{"formula": "LaRhO3 (001) on top of Ba3V2O8 (01-12)", "xc": "r2SCAN+rVV10 with HSE06 band edges", "valence band discontinuity ΔE_v (positive if higher in LaRhO3) [eV]": 2.24, "conduction band discontinuity ΔE_c (positive if higher in LaRhO3) [eV]": -0.956}
{"formula": "P-3m1 BaMg2Sb2(0001) on P42/mnm SnO2(101), fit 2", "xc": "r2SCAN+rVV10 with HSE06 band edges", "valence band discontinuity ΔE_v (positive if higher in BaMg2Sb2) [eV]": 2.80, "conduction band discontinuity ΔE_c (positive if higher in BaMg2Sb2) [eV]": 1.11}
{"formula": "P63/mmc MoS2(0001) on R-3m Ba2PCl(0001)", "xc": "r2SCAN+rVV10 with HSE06 band edges", "valence band discontinuity ΔE_v (positive if higher in MoS2) [eV]": -0.654, "conduction band discontinuity ΔE_c (positive if higher in MoS2) [eV]": -1.02}
{"formula": "RbCaF3 (100) on top of MnO2 (100)", "xc": "r2SCAN+rVV10 with HSE06 band edges", "valence band discontinuity ΔE_v (positive if higher in RbCaF3) [eV]": -1.45, "conduction band discontinuity ΔE_c (positive if higher in RbCaF3) [eV]": 5.50}
{"formula": "hexagonal CdS (11-20) on top of Ta2O5 (111)", "xc": "r2SCAN+rVV10 with HSE06 band edges", "valence band discontinuity ΔE_v (positive if higher in CdS) [eV]": 1.42, "conduction band discontinuity ΔE_c (positive if higher in CdS) [eV]": -1.07}
{"formula": "ferroelectric orthorhombic ZrO2 (100) on top of Gd3NbO7 (010)", "xc": "r2SCAN+rVV10 with HSE06 band edges", "remark": "4f levels left out", "valence band discontinuity ΔE_v (positive if higher in ZrO2) [eV]": -1.41, "conduction band discontinuity ΔE_c (positive if higher in ZrO2) [eV]": -0.169}
{"formula": "Rh2S3 (001) on top of MnF2 (100)", "xc": "r2SCAN+rVV10 with HSE06 band edges", "valence band discontinuity ΔE_v (positive if higher in Rh2S3) [eV]": 1.51, "conduction band discontinuity ΔE_c (positive if higher in Rh2S3) [eV]": -2.16}
{"formula": "R-3m RbNdSe2(0001) on Cmcm La3TaO7(110)", "xc": "r2SCAN+rVV10 with HSE06 band edges", "remark": "4f levels left out", "valence band discontinuity ΔE_v (positive if higher in RbNdSe2) [eV]": 0.537, "conduction band discontinuity ΔE_c (positive if higher in RbNdSe2) [eV]": -1.88}
{"formula": "I4/mmm Sr2TiO4(001) on Imma Zn2SnO4(001) [spinel (100)]", "xc": "r2SCAN+rVV10 with HSE06 band edges", "valence band discontinuity ΔE_v (positive if higher in Sr2TiO4) [eV]": -0.0503, "conduction band discontinuity ΔE_c (positive if higher in Sr2TiO4) [eV]": 0.668}
{"formula": "hexagonal MoS2 (0001) on top of NaRhO2 (0001)", "xc": "r2SCAN+rVV10 with HSE06 band edges", "valence band discontinuity ΔE_v (positive if higher in MoS2) [eV]": 0.163, "conduction band discontinuity ΔE_c (positive if higher in MoS2) [eV]": -1.64}
{"formula": "Immm Rb2PtS2(011) on F-43m AlAs(110)", "xc": "r2SCAN+rVV10 with HSE06 band edges", "valence band discontinuity ΔE_v (positive if higher in Rb2PtS2) [eV]": 1.14, "conduction band discontinuity ΔE_c (positive if higher in Rb2PtS2) [eV]": 1.57}
{"formula": "R-3m RbDyS2(11-20) on Pm-3m SrTiO3(100)", "xc": "r2SCAN+rVV10 with HSE06 band edges", "remark": "4f levels left out", "valence band discontinuity ΔE_v (positive if higher in RbDyS2) [eV]": 1.55, "conduction band discontinuity ΔE_c (positive if higher in RbDyS2) [eV]": 1.35}